Calculated properties

r2SCAN+rVV10//rev-vdW-DF2 predicts that Al(N(CH3)2)(CH3)2 adsorbed on Mo(321) (remark: the same calculation in rev-vdW-DF2 missed its lab check on binding energies; some starts fell apart, so it may be short-lived) has an adsorption Gibbs free energy ΔG_ads(T, p) at T = 200 °C and p = 10 Pa, harmonic approximation of -1.95 eV, an adsorption Gibbs free energy ΔG_ads(T, p) at T = 300 °C and p = 10 Pa, harmonic approximation of -1.64 eV and an adsorption Gibbs free energy ΔG_ads(T, p) at T = 400 °C and p = 10 Pa, harmonic approximation of -1.33 eV. LDA predicts that polar orthorhombic (Pca21) HfO2 with Ti on 12.5% of the cation sites (stress-free, one quasi-random Hf28Ti4O64 cell, uniform polarization reversal through the tetragonal structure) (remark: not checked against measurements; the tetragonal structure is distorted) has an energy barrier for polarization reversal of 70.1 meV per formula unit, an E_reversed − E_initial (dopants fixed in place) of 1.8 meV per formula unit and a half the switched polarization along c of 58.6 μC/cm². harmonic transition-state theory on RPBE//rev-vdW-DF2 gives CHCHC(a) → CHC(a) + CH(a) on iodine-precovered rhodium (111) at 4.0 I nm⁻² (1.01 nm² cell) a log10(k_f/s⁻¹) at 200 °C of 1.0, a log10(k_f/s⁻¹) at 300 °C of 3.1, a log10(k_f/s⁻¹) at 400 °C of 4.7 and a log10 k_b (s⁻¹ per site, unit coverages) at 300 °C of 5.1. r2SCAN+rVV10 gives AlMe2Cl adsorbed on hydroxylated α-Al2O3(1-102), with 4.1 terminal OH and 4.1 bridging OH per nm² (coverage 0.82 per nm², intact) (remark: not checked against measurements; counts from the monomer, though the vapour can be largely dimers) an adsorbate binding energy E_b (more negative = stronger binding) of -2.42 eV. HSE gives Ir at the Si position (Ir_Si) in β-silicon nitride (net spin 1 μB at charge 0 and 2 μB at charge -1) (remark: the spin is unsure; from an extrapolated curve; such barriers missed their lab check, and real ones can be far lower) a classical activation energy for hole capture at charge -1, from the CC diagram of 1.34 eV. r²SCAN gives an O atom (bonded to 1 In and 3 Zn; 3.71 Å from the defect) at interstitial H (charge +1; as a hydroxyl; nearest metals Zn at 2.4 Å, Zn at 2.5 Å, Zn at 2.6 Å, In at 2.8 Å and In at 3.6 Å) in amorphous InGaZnO_x (In/Ga/Zn molar ratio 4/2/3) (remark: such values missed their lab check; a learned potential made the glass; includes a lasting rearrangement of the glass) a ¹⁷O NMR quadrupolar coupling parameter C_Q of 2.34 MHz and an EFG asymmetry parameter η of 0.55. LAK on r2SCAN geometries gives an O atom (bonded to 3 In and 1 Ga; 3.37 Å from the defect) at an O vacancy (charge 0; the missing O was bonded to 3 In and 1 Ga; nearest metals In at 1.5 Å, Ga at 1.8 Å, In at 2.6 Å, In at 2.7 Å and Ga at 3.2 Å) in amorphous InGaZnO4 of low density (5.53 g/cm³) (remark: such values missed their lab check; a learned potential made the glass; includes a lasting rearrangement of the glass) a ¹⁷O NMR quadrupolar coupling parameter C_Q of -2.07 MHz. r2SCAN-D4//PBE0-D3(BJ) predicts that the gas-phase reaction SeH(NHMe) → SeH2 + HN=CH2 (remark: not checked against measurements) has a ΔH_rxn at 298 K of 31.6 kJ mol⁻¹. HSE predicts that a Si atom (bonded to 4 Si at 2.36 to 2.37 Å; 7.3 Å into the Si0.75Ge0.25 from the Si0.75Ge0.25/SiO2 interface at the channel's lower face) in a stack of Si₀.₇₅Ge₀.₂₅(001) channel strained to Si with HfO₂/SiO₂ as gate dielectric (remark: one small model of the interface; the alloy is an ordered stand-in) has an IAO-derived net atomic charge q(Si) in the ground state of 0.00 e. r2SCAN with half a core hole predicts that an O atom (neighbours In at 2.10 Å (which has 5 O), In at 2.18 Å (5 O), In at 2.18 Å (5 O), In at 2.52 Å (6 O)) in amorphous In-Ga-Zn oxide (In:Ga:Zn = 10:1:1) (defect-free, quenched sample 3, 1 eV broadening, energy scale calibrated to ZnO's measured peak) (remark: such values missed their lab check; a learned potential made the glass) has an E_onset (O K-edge, σ = 0.25 Mb) of 531.37 eV, a centroid energy of the O K-edge absorption spectrum between 528 and 548 eV of 538.40 eV, an energy position of peak 1 of 3 in the O K-edge X-ray absorption near-edge structure of 533.3 eV, an O K-edge absorption peak energy (2nd of 3 peaks) of 535.8 eV and an E_peak (O K-edge absorption, peak 3 of 3) of 537.1 eV. transition-state theory on rev-vdW-DF2//r2SCAN+rVV10 predicts that dicarbonyl(cyclopentadienyl)(ethyl)ruthenium adsorbed on a full inhibitor layer of acetic acid (bound by AcOH + OH* → C2H3O2* + H2O; 0.7 per nm²) on methylated a-SiO₂ representing SiOCH, with surface densities of 2.8 nm⁻² for Si-CH₃ and 1.4 nm⁻² for OH (1.45 nm² cell) (remark: not checked against measurements; one patch of a glass that a learned potential made; the slab may have a lower form; with estimated vibrations) has a base-10 logarithm of the rate constant for desorption of the intact molecule in s⁻¹ at 150 °C of 12.9. r2SCAN+rVV10 predicts that the reaction Ru(EtCp)2 → C14H17Ru* + H* (by C-H scission; Ru(EtCp)2 = bis(ethylcyclopentadienyl)ruthenium) at a full inhibitor layer of HCOOH (bound by HCOOH → CHO2* + ½ H2; 7.6 per nm²), less one molecule per cell, on bare Ru(0001) (1.57 nm² cell) (remark: not checked against measurements; an unconfirmed saddle) has an E_TS relative to the separated reactants of 0.64 eV, an E_TS − E_IS, with the adsorbed state as initial state (IS) of 1.54 eV and a transition-state destabilization by the inhibitor (positive if raised), inhibited minus uninhibited surface at their respective best sites of 2.93 eV. ωB97M-V/SMD//B3LYP-D4 gives the aqueous oxidation of the Si-Si bond of Si(SiH3)F2-SiH3 (a cluster model of silicon) by H2O2 with F⁻ (3 further explicit waters, etchant at 1 mol/L, its parts already together, multistep oxidation) (remark: this method missed its lab check) a ΔE_elec of the reactant complex vs. separated reactants of -33.9 kJ mol⁻¹, an electronic energy of TS1 (Si–O bond formation and 2 H transfers) relative to the separated reactants of -23.5 kJ mol⁻¹, a ΔE_elec of the intermediate (adduct) vs. separated reactants of -47.2 kJ mol⁻¹, an electronic energy of the second transition state relative to the separated reactants (Si-O forms, Si-Si breaks, O-O breaks and 3 H transfers) of -11.9 kJ/mol and an electronic energy change from the isolated reactants to the product complex of -632.6 kJ mol⁻¹. r²SCAN gives antipolar orthorhombic (Pbca) Hf0.5Zr0.5O2 with Ce on 6.25% of the cation sites (clamped to the polar phase's (111) plane at -1% biaxial strain, in its own lowest orientation, one quasi-random Hf15Zr15Ce2O64 cell) (remark: not checked against measurements) an energy difference from the polar Pca2_1 film, E − E_film(Pca2_1) of -9.7 meV per formula unit. r2SCAN ΔSCF predicts that O at the Se position adjacent to P at the Se position (O_Se–P_Se) in 2H-tungsten diselenide (2H polytype, at the measured lattice, charge -1, atom: P with 3 W at 2.44 Å and 1 O at 2.81 Å, part of the defect) (remark: such values missed their lab check, which had only other elements) has a ΔE_B(P 2p) relative to P_Se (q = -1) of 0.04 eV, a P 2p initial-state CLS vs. P_Se (q = -1) of 0.04 eV and a final-state contribution to the P 2p core-level shift relative to P on the Se site in charge state -1 of 0.00 eV. PBEsol ΔSCF on r2SCAN geometries predicts that Li on Al's site in wurtzite AlN (P63mc) (charge -2, atom: Al with 4 N at 1.81 to 1.91 Å, 3.1 Å from the defect) (remark: such values missed their lab check, which had only other elements) has a change in aluminum 2p binding energy from its perfect-crystal value of -1.18 eV. DD-r2SCAN gives F on N's site in wurtzite GaN (P63mc) (net spin 0 μB at charge +2 and 1 μB at charge +1) (remark: one charge is never the lowest (negative U); such values missed their lab check) a vertical optical transition energy for electron ionization at q = +1 of 1.90 eV and a photon energy of vertical emission on hole capture at charge +1, if radiative of 1.79 eV. scalar-relativistic r2SCAN gives a neutral P atom interacting with a neutral Cu atom in vacuum (lowest electronic state found, spin-unrestricted) an expectation value of S² at a separation of 1.8 Å of 2.01 and an expectation value of S² at a separation of 2 Å of 2.01. B2GP-PLYP-D3(BJ)//ωB97X-D3(BJ) predicts that the gas-phase dissociative ionization e⁻ + ZrCl3(OPh) → ZrCl2(OPh)⁺ + Cl + 2 e⁻ (remark: not checked against measurements) has a 0 K thermochemical threshold energy of 12.11 eV. ωB97M-V/SMD//B3LYP-D4 with no outer waters predicts that [InCl(H₂O)₅]²⁺ dissolved in water (octahedral, singlet) has an energy of the highest occupied molecular orbital of -11.026 eV, an E_LUMO (possibly a diffuse state) of -0.172 eV, a continuum-model energy of solvation of -1016.2 kJ mol⁻¹ and a dipole moment relative to the centre of mass of 14.42 D. optB86b-vdW on r2SCAN geometries gives vacancy-mediated migration of Si in tantalum (Im3̄m) (on Ta's site, paired with a vacancy of Ta) (remark: the same calculation in r2SCAN missed its lab check on differences between solutes) a diffusion activation energy at the equilibrium vacancy concentration of 3.53 eV and an activation energy of diffusion at a fixed vacancy concentration of 0.34 eV. rev-vdW-DF2 predicts that an adlayer of cod on Al-terminated θ-CuAl2(001) (1.46 nm² cell, cod: 1,5-cyclooctadiene) (remark: not checked against measurements; a forced packing, past saturation) has a mean energy of adsorption per adsorbed species at 3.4 nm⁻² (more negative = stronger binding, zero = unbound) of -1.00 eV and a mean energy of adsorption per adsorbed species at 5.5 nm⁻² (more negative = stronger binding, zero = unbound) of 2.01 eV. PBE0-D3(BJ)//ωB97X-D3(BJ) gives dissociative attachment (e + ZrF → Zr + F⁻, gas phase) (remark: not checked against measurements; a ground state's spin is unsure; an atom's spin-orbit lowering may be too small) a 0 K thermochemical threshold energy of 3.06 eV. r2SCAN+rVV10 gives the (112̄0) 180° domain wall in wurtzite Al₀.₈₃₃Y₀.₁₆₇N (the armchair inversion boundary, one random arrangement of 240 sites) (remark: not checked against measurements) a domain-wall energy of 247 mJ/m² and a mean ΔE_DW,mig (flat wall, single step) of 243 mJ/m². LDA gives a 6-layer stack of H-MoTe2 in AbA BcB CaC AbA BcB CaC stacking (sites lettered from the bottom, anions in capitals) (remark: not checked against measurements) a separation of the closest atomic planes of layers 1 and 2 (numbered bottom to top) of 3.330 Å, a separation of the closest atomic planes of layers 2 and 3 (numbered bottom to top) of 3.342 Å, a separation of the closest atomic planes of layers 3 and 4 (numbered bottom to top) of 3.344 Å, a separation of the closest atomic planes of layers 4 and 5 (numbered bottom to top) of 3.341 Å and a separation of the closest atomic planes of layers 5 and 6 (numbered bottom to top) of 3.330 Å. r2SCAN-D4//PBE0-D3(BJ) gives the gas-phase reaction SiH2(NHtBu)2 → SiH2(NH2)(NHtBu) + Me2C=CH2 (remark: not checked against measurements) a ΔH_rxn at 298 K of 62.0 kJ mol⁻¹. PBEsol (partly with r2SCAN force constants) + T-matrix and Boltzmann transport predicts that In on Si's site in 3C-SiC (F-43m) (charge -1, no free-carrier scattering, 1e20 defects/cm³) (remark: the same calculation in r2SCAN missed its lab check on dopants that give free carriers; the defect's scattering is probably a little low; from a small supercell, whose images affect the defect strongly) has a ⟨τ_ph-def⁻¹⟩ at 2 THz of 1.3 ns⁻¹, a ⟨τ_ph-def⁻¹⟩ at 3 THz of 18 ns⁻¹, a ⟨τ_ph-def⁻¹⟩ at 4 THz of 450 ns⁻¹, a ⟨τ_ph-def⁻¹⟩ at 6 THz of 88 ns⁻¹, a ⟨τ_ph-def⁻¹⟩ at 8 THz of 72 ns⁻¹ and a ⟨τ_ph-def⁻¹⟩ at 12 THz of 75 ns⁻¹. r²SCAN gives O trapped at a vacancy of Ti in TiAl3 (I4/mmm) (O next to 3 Al and 1 Ti) a shortest O-Al interatomic distance of 1.82 Å, a shortest O-Ti interatomic distance of 2.22 Å, an O distance to the closest unrelaxed Al site (occupied sites only) of 1.59 Å and a separation between the oxygen atom and the closest vacant titanium lattice site of 1.8 Å. HSE06 on r2SCAN+rVV10 geometries gives 2H-MoTe2 (P63/mmc) with Nb on 12.5% of the Mo sites (1.6×10²¹ cm⁻³) (bulk layered crystal, periodic array of neutral dopants, at the undoped r2SCAN+rVV10 lattice, no spin-orbit coupling) (remark: this method missed its lab check; the band is ill-defined at some k-points; the mass is rough, as the band is strongly mixed; the sampled k-points may miss some valleys) a hole conductivity effective mass of 1.28 mₑ and a bare plasma frequency ω_p of 1.32 eV. r²SCAN gives V_O near the interface of m-HfO₂ (001) over amorphous SiO₂ (2.2 Å into the amorphous SiO2 from interface 1, total charge 0, reaction: among the atoms of Si-Si + a free H atom, a step that breaks Si-Si and Si-O and forms Si-H) (remark: one path at one site in one model; not checked against measurements) an energy of the final state relative to the neutral site alone and a free H atom of -1.39 eV. r2SCAN on HSE06 geometries predicts that a vacancy adjacent to interstitial H (Vac_Si–Hᵢ) in silicon (charge 0, spin 1/2, about Cs symmetry, nucleus: Si with 4 Si at 2.35 to 2.36 Å, 5.89 Å from the atom with the most spin) has a net unpaired spin inside the atomic Voronoi polyhedron of 0.016 electrons. GGA-PBEsol predicts that P substituting for Si at the (103)[010] symmetric tilt grain boundary in C11b WSi2 (one solute atom per 1.00 nm²) (remark: not checked against measurements) has a Rice-Wang ΔW_sep per solute, most favorable free-surface site on either side of the fracture (< 0 embrittling) of -0.82 eV.